DFT results

## InMo3Cr2V6 (#71), under an applied pressure of 12 GPa
r²SCAN results
electronic density of states near the Fermi level (within about 0.4 eV): 0.729 states/eV per atom

## Mn3Co2IrSi6 (C2/m)
LDA results
electronic density of states near the Fermi level (within about 0.4 eV): 0.442 states/eV per atom